Formula	Symmetry	System	Method	Remark	Result
cubic yttrium(III) oxide	Ia-3, cubic	Ge_Y-Si_Y complex, charge +2, on the Y site with 6 O at 2.25 to 2.33 Å, atom: Ge with 4 O at 1.78 to 1.82 Å, part of the defect	HSE06 ΔSCF on r2SCAN geometries	such values missed their lab check	Ge 2p XPS chemical shift vs. Ge on the Y site (q = +1) 0.06 eV
Σ3 (111)[1-10] symmetric tilt grain boundary in CsCl-type NiAl with interstitial C	-	one solute atom per 0.57 nm²	RPBE	not checked against measurements; the fracture surfaces are metastable	effect of solute on work of separation, per solute atom, Rice-Wang (positive = cohesion-enhancing, negative = embrittling), ground-state solute site on either fracture surface -0.41 eV
titanium disilicide	Fddd, orthorhombic	randomly distributed substitutional Zr on Ti sites, 11.9 per 100 lattice sites, or 36% of the Ti sites	PBEsol	-	root mean square deviation (RMSD) of atomic positions from the lattice sites 0.06 angstrom; ε_max, largest principal strain against the volume-matched perfect crystal, in any cell, ±2 pp 0.3 %
wurtzite gallium(III) nitride	P6_3mc, hexagonal	Fe_Ga-N_i complex, net spin 3 μB at charge +1 and 4 μB at charge 0, in a metastable form at charge +1	HSE06 + one-dimensional multiphonon theory	may be a broken-symmetry spin state; such values missed their lab check badly, and real capture can be far faster	direct NMP hole capture cross section, 300 K, charge state 0 3.4e-19 cm²; direct NMP hole capture cross section, 150 K, charge state 0 2e-19 cm²; direct NMP hole capture cross section, 450 K, charge state 0 7.5e-19 cm²; direct multiphonon hole capture coefficient at 300 K for the defect in charge state 0 3.4e-12 cm³/s; local Arrhenius activation energy of the cross-section for capturing a hole at charge 0, near 300 K 0.04 eV